First-principles data

oxygen vacancy (V_O) in amorphous indium tin zinc oxide with In:Sn:Zn = 1:1:1, Fermi level at the conduction band minimum, against ½O2 by r²SCAN (remark: a learned potential made the glass; not checked against measurements) -> SD of E<sub>form</sub> over sites (charge state +2) 0.79 eV
one H atom captured in an O vacancy in a-InAlZnO_x (In:Al:Zn = 3:1:2), Fermi level at the conduction band minimum, against ½O2 and ½H2 by HSE06 (remark: a learned potential made the glass; not checked against measurements) -> SD of E<sub>form</sub> over sites (charge state +1) 0.59 eV
interstitial chlorine in amorphous indium zinc oxide (In:Zn = 1:5), Fermi level at the conduction band minimum, against ½Cl2 by HSE06 (remark: a learned potential made the glass; not checked against measurements) -> SD of E<sub>form</sub> over sites (charge state -1) 0.38 eV
interstitial hydrogen in amorphous indium germanium oxide (In:Ge = 5:1), Fermi level at the conduction band minimum, against ½H2 by r²SCAN (remark: a learned potential made the glass; not checked against measurements; some of its traps are shallow in r2SCAN, and may ionise in a larger cell) -> SD of E<sub>form</sub> over sites (charge state -1) 0.37 eV